Calculated properties

With LDA, we obtain for neutral S(Se) in Na2Ga2O2SSe in Pm (32 atoms per supercell, pure elements as reference) (remark: doubtful: it includes the strain energy of another functional's geometry) a ΔE_f of -0.42 eV.
With r2SCAN, we obtain for neutral V(N) in Sc7Ga3N2 in Cmmm (24 atoms per supercell, pure elements as reference) a ΔE_f of 5.17 eV.
Calculations on neutral Ti(W) in Ti3WAl2 in P4/mmm (24 atoms per supercell, pure elements as reference) with HSE06 (remark: doubtful: it includes the strain energy of another functional's geometry) yield a ΔE_f of 0.41 eV.
Calculations on neutral C(i) in Nb4AuZnC2 in P-6m2 (32 atoms per supercell, pure elements as reference) with r2SCAN yield a ΔE_f of 1.08 eV.
Calculations on a neutral Au vacancy (site 1 of 3) in Ba2Au4Zn3Ga in P-4m2 (30-atom cell, from the pure elements) with r2SCAN yield a ΔE_f of 1.04 eV.
Calculations on neutral V(Al) in MnAuCuAl in F-43m (32 atoms per supercell, pure elements as reference) with r2SCAN yield a ΔE_f of 1.89 eV.
With LDA, we obtain for a neutral Se vacancy (next to 3 Cu and 1 Ti) in TiCu6GeSe8 in I-4m2 (32-atom cell, from the pure elements) (remark: doubtful: it includes the strain energy of another functional's geometry) a ΔE_f of 2.54 eV.
Calculations on neutral V(S) (site 4 of 4) in Pb4Sn3S4Se3 in Cm (42 atoms per supercell, pure elements as reference) with HSE06 yield a ΔE_f of 2.31 eV.